First-principles data

* B3 ZnO: GW (G0W0@PBE) calculated direct band gap 1.524 eV; vs experiment: band gap 3.27 eV (zinc blende)
* Ca2CdZnS4 [P4/mmm]: LDA volume per atom 19.9 Å³/atom
* Se [P3121]: PBEsol lowest optical-branch frequency at the BZ center (negative for an imaginary mode) 127.6 cm^-1
* spinel Li2MoO4: r²SCAN (remark: doubtful) hole conductivity effective mass (directional harmonic mean) 1.904 m_0
* ErCo2BP [Cmcm]: PBE E_form -0.71 eV/atom
* RbLi2Sb [Fm-3m]: PBE+D4 m_e* 0.42 m_0
* ordered InTe0.5Se0.25S0.25, sheet: PBE (remark: doubtful) IP 5.32 eV
* Ta2HfW2C5 [C2/m]: PET-OMAD-S (machine-learned potential) (remark: without LO-TO splitting) maximum zone-center phonon frequency (no LO-TO splitting) 698 cm^-1